At the PET-OMat-S+D3(BJ) (machine-learned potential) level, Bi2Sb4Te9 in C2/m shows a polycrystalline shear modulus in the Voigt-Reuss-Hill approximation of 16.44 GPa, an E_Hill of 42.43 GPa and a Voigt-Reuss-Hill Poisson ratio ν_VRH of 0.290. At the DFT-r2SCAN level, BaSrZrTiO6 in F-43m shows a polycrystalline shear modulus in the Voigt-Reuss-Hill approximation of 104.7 GPa, an E_Hill of 261.9 GPa, a max. Γ phonon freq. (computed cell) of 814.2 cm-1, a Voigt-Reuss-Hill Poisson ratio ν_VRH of 0.250, a polycrystalline longitudinal elastic wave velocity v_l of 7.425 km/s and a speed of sound (shear waves, polycrystal) of 4.285 km/s. According to PET-OMat-S (machine-learned potential), PbCdSeTe in R3m has a polycrystalline shear modulus in the Voigt-Reuss-Hill approximation of 15.59 GPa, an E_Hill of 41.97 GPa, a single-crystal elastic constant C11 of 67.91 GPa, a single-crystal elastic constant C12 of 36.17 GPa, a single-crystal elastic constant C13 of 34.42 GPa and a single-crystal elastic constant C33 of 63.07 GPa. According to PET-MAD-S 1.6 (machine-learned potential), Sr3CdF8 in Pm-3m has a polycrystalline shear modulus in the Voigt-Reuss-Hill approximation of 31.62 GPa, an E_Hill of 83.92 GPa, a max. Γ phonon freq. (computed cell) of 365.3 cm-1, an alloy formation enthalpy from the Fm-3m parent compounds CdF2 and SrF2 of 17.95 meV/atom, a Voigt-Reuss-Hill Poisson ratio ν_VRH of 0.327 and a polycrystalline longitudinal elastic wave velocity v_l of 5.089 km/s. At the PET-MAD-S 1.6 (machine-learned potential) level, ordered Ta0.5Nb0.5P in Imm2 shows a polycrystalline shear modulus in the Voigt-Reuss-Hill approximation of 97.80 GPa, an E_Hill of 246.2 GPa, a Voigt-Reuss-Hill Poisson ratio ν_VRH of 0.259, a polycrystalline longitudinal elastic wave velocity v_l of 5.846 km/s, a speed of sound (shear waves, polycrystal) of 3.335 km/s and a θ_D from the mean sound velocity of 439.3 K. According to SevenNet-0 (machine-learned potential), BaSrTiNbO6 in Pmmm has a polycrystalline shear modulus in the Voigt-Reuss-Hill approximation of 78.76 GPa, an E_Hill of 202.9 GPa, a max. Γ phonon freq. (computed cell) of 577.9 cm-1 and an alloy formation enthalpy from the P4/mmm parent compounds Sr2TiNbO6 and Ba2TiNbO6 of 2.143 meV/atom. At the PET-OMat-S (machine-learned potential) level, NbCr3C4 in C2/m shows a polycrystalline shear modulus in the Voigt-Reuss-Hill approximation of 120.7 GPa, an E_Hill of 303.3 GPa, a Voigt-Reuss-Hill Poisson ratio ν_VRH of 0.257, a polycrystalline longitudinal elastic wave velocity v_l of 7.500 km/s, a speed of sound (shear waves, polycrystal) of 4.290 km/s and a θ_D from the mean sound velocity of 672.4 K. According to SevenNet-0 (machine-learned potential), HfZrTi2Si4 in Pm has a polycrystalline shear modulus in the Voigt-Reuss-Hill approximation of 62.25 GPa, an E_Hill of 162.6 GPa and a Voigt-Reuss-Hill Poisson ratio ν_VRH of 0.306. At the MACE-MPA-0 (machine-learned potential) level, MgSiO3 in C2/m shows a polycrystalline shear modulus in the Voigt-Reuss-Hill approximation of 57.32 GPa and an E_Hill of 154.6 GPa. Measurements on MgSiO3 (perovskite, Pnma) find a shear modulus of 184.2 GPa (298 K, Voigt-Reuss-Hill average). Measurements on MgSiO3 (phase not stated) find a Young's modulus of 90 GPa (ceramic). At the DFT-PBEsol level, NaMg4LaBi4 in P2/m shows a polycrystalline shear modulus in the Voigt-Reuss-Hill approximation of 21.24 GPa and an E_Hill of 53.34 GPa. At the DFT (LDA) level, ZnCdS2 in P-4m2 shows a polycrystalline shear modulus in the Voigt-Reuss-Hill approximation of 25.58 GPa, an E_Hill of 69.04 GPa, a Voigt-Reuss-Hill Poisson ratio ν_VRH of 0.349, a polycrystalline longitudinal elastic wave velocity v_l of 4.832 km/s, a speed of sound (shear waves, polycrystal) of 2.324 km/s and a θ_D from the mean sound velocity of 281.1 K. At the MACE-MPA-0 (machine-learned potential) level, Na2GeS3 in Cmc2_1 shows a polycrystalline shear modulus in the Voigt-Reuss-Hill approximation of 11.36 GPa, an E_Hill of 30.02 GPa, a max. Γ phonon freq. (computed cell) of 385.6 cm-1, a Voigt-Reuss-Hill Poisson ratio ν_VRH of 0.321, a polycrystalline longitudinal elastic wave velocity v_l of 4.311 km/s and a speed of sound (shear waves, polycrystal) of 2.215 km/s.